Calculated properties

Within r2SCAN meta-GGA, RuTaSi in P2₁/m is found to have a length of lattice vector a of 6.409 Å, a b lattice parameter of 3.732 Å, a length of lattice vector c of 10.99 Å, a mass density of 11.76 g/cc, an average nearest-neighbor distance of 2.485 Å and a conventional unit cell angle β of 90.86 deg.

Within r²SCAN+SOC, the (001) surface of Ta2MoGe2Si4 in C2 (6.6 Å film) is found to have a D(E) averaged from about 0.2 eV below to about 0.2 eV above E_F of 0.721 states/eV per atom.

Sb substituting for Si in chalcopyrite ZnSiP2 in I-42d (1 in 8) was studied in HSE06 hybrid DFT (remark: doubtful: it includes the strain energy of another functional's geometry), where its ΔE_sub equals 2.5 eV.

A freestanding sheet of Sn₂HfS₂Se₄ was studied in r2SCAN meta-GGA, where its EA equals 5.5 eV.

A neutral Cd vacancy (site 2 of 4) in Cd4SnS3Te2 in Cm (30-atom cell) was studied in OFR2, where its D(E) averaged from about 0.4 eV below to about 0.4 eV above E_F equals 0.215 states/eV per atom.

A neutral Se vacancy (site 2 of 3) in Pt2Se3 in C2/m (30-atom cell) was studied in DFT-LDA, where its D(E) averaged from about 0.4 eV below to about 0.4 eV above E_F equals 0.370 states/eV per atom.

Within r2SCAN meta-GGA, the (010) face of HgCdMgTe₃ in Cm (6.9 Å thick film) is found to have a surface energy σ of 0.3 J/m^2.

Within PBEsol+D3(BJ), S substituting for As in B4P2AsSb in P-4m2 (1 in 8) (remark: doubtful: it includes the strain energy of another functional's geometry) is found to have a ΔE_sub of 0.6 eV.

Within PBEsol+DMFT, Ni2RhAl4 in I4/mmm is found to have a maximum dynamically screened moment of a d shell in the paramagnetic state of 0.195 μ_B, an instantaneous d-shell moment (maximum over sites) of 1.222 μ_B and a quasiparticle mass renormalisation of 1.288.

Within rVV10, SnIrSe₄ in C2/m is found to have a volume of 24 Å³/atom.

An antimony dopant on a scandium site (15-fold site) in Sc₅Si₃ in P6₃/mcm (1 out of 20) was studied in DFT-LDA, where its D(E) averaged from about 0.4 eV below to about 0.4 eV above E_F equals 0.697 states/eV per atom.

Within HSE06 hybrid DFT, a neutral boron interstitial in IrWHf₂O₈ in Cmmm (cell size N_atoms = 24) is found to have a theoretical largest gap near E_F of 0.326 eV and a theoretical HOMO-LUMO energy gap ΔE_HL of 0.000 eV.

Within PET-OMat-S (machine-learned potential), a hafnium dopant on a calcium site in AlPtCa in P4/nmm (1 out of 8) is found to have a ΔE_sub of 0.7 eV.

Within DFT-LDA, Sb substituting for Te (next to 1 Cd and 3 Zn) in MgCd2ZnTe4 in R3m (1 in 16) (remark: doubtful: it includes the strain energy of another functional's geometry) is found to have a ΔE_sub of 1.4 eV.

The (10-10) surface of Mg3RuRh2Sn3 in P-62m (6.5 Å film) was studied in r²SCAN+D3(BJ)-ATM, where its WF equals 4.2 eV.

The (11-20) face of CrFrSe₂ in R-3m (5.8 Å thick film) was studied in DFT (PBEsol), where its WF equals 3.0 eV.

Within HSE06 hybrid DFT, the (100) face of Al₂Au₂Sr in P4/nmm (8.9 Å thick film) is found to have a theoretical bandgap energy of 0.0 eV.

Within DFT (PBEsol), the (100) face of NbNiO₄ in I4₁md (9.8 Å thick film) is found to have a largest atomic spin magnetic moment of 1.229 μ_B.

Within r²SCAN+SOC, Rh2Pt3 in I4/mmm is found to have a D(E) averaged from about 0.2 eV below to about 0.2 eV above E_F of 1.610 states/eV per atom.

Within HSE06 hybrid DFT, an iodine dopant on a selenium site (7-fold site) in Sn₂SrRb₂Se₄ in C2/m (1 out of 12) is found to have a theoretical largest gap near E_F of 0.822 eV, a theoretical HOMO-LUMO energy gap ΔE_HL of 0.822 eV, a net magnetic moment of the simulation cell (spin only) of 1 μ_B and a largest atomic spin magnetic moment of 0.266 μ_B.

Within SCAN+rVV10, the (100) surface of Rh3Sn in I4/mmm (7.9 Å film) is found to have a D(E) averaged from about 0.2 eV below to about 0.2 eV above E_F of 0.905 states/eV per atom.

Within DFT (PBEsol), neutral interstitial oxygen in MnLaSbO₆ in P312 (cell size N_atoms = 27) is found to have a maximum displacement of a host atom from its unrelaxed position of 0.307 Å.

Within r²SCAN+SOC, a neutral tungsten-on-aluminum antisite in AlWTi₂ in Fm-3m (cell size N_atoms = 32) (remark: doubtful: the average over energy may be far from the value at the Fermi level itself, and can even change the other way) is found to have a D(E) averaged from about 0.4 eV below to about 0.4 eV above E_F of 0.785 states/eV per atom.

The (010) face of Cu₂AgCa₂ in C2/c (5.6 Å thick film) was studied in HSEsol, where its WF equals 3.1 eV.

Within r2SCAN meta-GGA, an antimony dopant on a germanium site (site 5 of 6) in Ge₆C in C2/m (1 out of 24) is found to have a D(E) averaged from about 0.4 eV below to about 0.4 eV above E_F of 0.090 states/eV per atom.

Zn₄La₄SiGe₃ in C2 was studied in r2SCAN meta-GGA, where its enthalpy of formation equals -0.7 eV per atom.

KRb₇H₂Cl₂Br₄ in Cm was studied in r2SCAN meta-GGA (remark: doubtful), where its effective mass of electrons equals 0.87 mₑ.

Within r²SCAN+rVV10, Ta2CrSe6 in C2/m is found to have a D(E) averaged from about 0.2 eV below to about 0.2 eV above E_F of 0.289 states/eV per atom, a spin polarization near the Fermi level of -43.89 % and a largest atomic spin magnetic moment of 2.934 μ_B.

Within DFT-LDA, the (110) surface of HfNH in F-43m (10.4 Å film) (remark: doubtful: it includes the strain energy of another functional's geometry) is found to have a surface energy σ of 1.7 J/m^2.

Within r2SCAN meta-GGA, the (100) surface of Cs2SnBr4I2 in I4/mmm (11.9 Å film) is found to have a surface energy σ of 0.1 J/m^2.

A neutral calcium-on-bismuth antisite in BiPtCa₄O in I4mm (35-atom supercell, referenced to the pure elements) was studied in r2SCAN meta-GGA, where its formation energy E_f equals 4.7 eV.

Within PBEsol+SOC, a neutral tellurium-on-calcium antisite in Y₂CaTe₃ in P-3m1 (cell size N_atoms = 24) is found to have a D(E) averaged from about 0.4 eV below to about 0.4 eV above E_F of 0.425 states/eV per atom.